When substitutional Pt on the Ir site (PtIr) in B2 IrAl (No. 221) (1 out of 16) is calculated with PBEsol, the density of states within about 0.4 eV of the Fermi level is 0.421 states/eV per atom.

We ran optPBE-vdW on the (010) facet of suredaite (PbSnS<sub>3</sub>) (3.9 Å slab) and found that its ionization energy is 6.26 eV.

We ran M08-SO on BaGa<sub>2</sub>O<sub>4</sub> (No. 182) and found that its calculated band gap is 6.96 eV.

We ran OFR2 on Hf<sub>4</sub>RhIn (No. 123) and found that its density of states within about 0.2 eV of the Fermi level is 0.662 states/eV per atom.